Calculations on GaMe2Cl adsorbed on hydroxylated α-Al2O3(0001), with 15.3 bridging OH per nm² (non-dissociative adsorption, θ = 0.73 nm⁻²) with ωB97M-V//r2SCAN+rVV10 (remark: not checked against measurements; counts from the monomer, though the vapour can be largely dimers) yield a binding energy to the surface (negative if bound) of -1.48 eV.
Calculations on Sn(NMe2)4 adsorbed on chlorinated rutile TiO2(110), with 2.6 terminal Cl and 2.6 bridging Cl per nm² (coverage 0.87 per nm², intact) with HSE06-D3//r2SCAN+rVV10 (remark: not checked against measurements; the gap nearly closes, so it's sensitive to the cell and method; depends on the slab's thickness; a bond of the surface opens) yield a binding energy to the surface (negative if bound) of -1.17 eV.
With RPA+rSE@PBEsol//r2SCAN+rVV10, we obtain for CH4 adsorbed on α-cristobalite SiO2(101) with 2.4 OSiMe3 and 2.4 OH per nm² (coverage 0.61 per nm², intact) (remark: not checked against measurements; one of several forms of this termination) a binding energy to the surface (negative if bound) of -0.20 eV.
With r2SCAN+rVV10, we obtain for Cl adatom on a bare GaN(10-10) slab (coverage of 1.01 × 10¹⁴ cm⁻²) (remark: not checked against measurements) a binding energy to the surface (negative if bound) of -2.95 eV and an E_ads (vs. ½ Cl2) of -1.64 eV.
With rev-vdW-DF2//r2SCAN+rVV10, we obtain for HfBr4 on amorphous Si2N2O with NH2, OH and NH surface densities of 1.7, 3.4 and 3.4 nm⁻² (non-dissociative adsorption, θ = 0.85 nm⁻²) (remark: not checked against measurements; one small patch, and a learned potential made the glass; the surface is metastable, as it has a lower form) a binding energy to the surface (negative if bound) of -1.40 eV.
With r2SCAN+rVV10 in VASP, we obtain for Ru(EtCp)2 adsorbed on a free monolayer of WSe2 (non-dissociative adsorption, θ = 0.66 nm⁻²) (remark: not checked against measurements) a binding energy to the surface (negative if bound) of -0.67 eV.
With r2SCAN+rVV10, we obtain for bis(hexafluoroacetylacetonato)copper adsorbed on bare Cu(111) (non-dissociative adsorption, θ = 0.67 nm⁻²) (remark: this method missed its lab check; partly dissociated, with a bond stretched by over 18%) a binding energy to the surface (negative if bound) of -2.13 eV.
Calculations on atomic Cl adsorbed on InP(100)-(2×2), ending in P dimers with one H each (coverage of 0.72 × 10¹⁴ cm⁻²) with rev-vdW-DF2//r2SCAN+rVV10 (remark: not checked against measurements; a self-trapped state could be lower; the gap nearly closes, so it's sensitive to the cell and method) yield a binding energy to the surface (negative if bound) of -2.49 eV and an E_ads (vs. ½ Cl2) of -1.08 eV.
With optB88-vdW//rev-vdW-DF2, we obtain for Mo(110) with adsorbed CH3C(CH3)O (remark: the same calculation in rev-vdW-DF2 missed its lab check) a ΔE_ads (negative for stable adsorption) of -1.95 eV and an E_f [CH4(g)/H2O(g)/H2(g) reference] of 0.86 eV.
Calculations on BuOH adsorbed on β-Si3N4(0001) with 6.0 F and 6.0 NH per nm² (non-dissociative adsorption, θ = 0.67 nm⁻²) with RPBE-D3//r2SCAN+rVV10 (remark: not checked against measurements) yield a binding energy to the surface (negative if bound) of -0.58 eV.
Calculations on H2O adsorbed on zinc-blende ZnS(110), with one H2S for each top Zn, a third of them split into SH and H (coverage 0.82 per nm², intact) with RPBE-D3//r2SCAN+rVV10 (remark: not checked against measurements; the surface is metastable, as it has a lower form) yield a binding energy to the surface (negative if bound) of -0.43 eV.
With RPBE-D3//r2SCAN+rVV10, we obtain for atomic S adsorbed on Si(100)-(2×1), with one Cl on each dimer atom (coverage of 0.85 × 10¹⁴ cm⁻²) (remark: not checked against measurements; a bond of the surface opens) a binding energy to the surface (negative if bound) of -3.78 eV.
With rev-vdW-DF2//r2SCAN+rVV10, we obtain for monomeric trimethylaluminum on bare InAs(110) (non-dissociative adsorption, θ = 0.64 nm⁻²) (remark: the same calculation in r2SCAN+rVV10 missed its lab check; counts from the monomer, though the vapour can be largely dimers) a binding energy to the surface (negative if bound) of -0.99 eV.
With rev-vdW-DF2, we obtain for C2H4 adsorbed at the Si-terminated (011) face of MnP-structured RhSi, with axes b < a < c (remark: this method missed its lab check) a ΔE_ads (negative for stable adsorption) of -1.03 eV and a formation energy w.r.t. CH4(g) + H2(g) of 1.32 eV.
With rev-vdW-DF2, we obtain for COS on bare NiSi(010), Miller indices referred to the Pnma cell with b as the short axis (non-dissociative adsorption, θ = 0.89 nm⁻²) (remark: not checked against measurements; the thin slab distorts; the surface is metastable, as it has a lower form) a binding energy to the surface (negative if bound) of -1.63 eV.
Calculations on Ir(111) with adsorbed CO with optB88-vdW//rev-vdW-DF2 (remark: the same calculation in rev-vdW-DF2 missed its lab check) yield a ΔE_ads (negative for stable adsorption) of -2.13 eV and an E_f [CH4(g)/H2O(g)/H2(g) reference] of 0.50 eV.